Simulation summary

At the MACE-MPA-0 (machine-learned potential) level, TaW<sub>3</sub> (P2/m) shows a volume of 16.5 Å³ per atom.

According to r2SCAN+rVV10, Hf<sub>2</sub>ZrTi<sub>3</sub>N<sub>6</sub> (C2/m) (P = 12 GPa) has a volume of 10.2 Å³ per atom.

At the mBEEF level, TaS<sub>2</sub>F (Imma) shows a density of states within about 0.2 eV of the Fermi level of 0.134 states/eV per atom.

At the hybrid DFT (HSE06) level, BaSc2Ag3 (P4/mmm) (on the lattice of BaY2Ag3) shows a calculated band gap of 0.00 eV.

At the vdW-DF-cx level, Ca4BiS2I (I4/mmm) shows a volume of 28.0 Å³ per atom.

According to DFT (r2SCAN), delafossite PdCoO<sub>2</sub> (R-3m) (+1.5% axial strain along [0001] at fixed cross-section) has a mean distance to the nearest neighbour of 1.933 Å, a shortest distance from Pd to its first shell of neighbours of 2.028 Å and a longest distance from Pd to its first shell of neighbours of 2.028 Å.

At the DFT (r2SCAN) level, InGa2BSb4 (R3m) shows a density of states within about 0.2 eV of the Fermi level of 0.058 states/eV per atom.

According to revM11, pyrite-type stannic oxide has a calculated smallest direct gap of 8.293 eV. In the lab, SnO2 (P42/mnm) shows a band gap of 3.6 eV (bulk).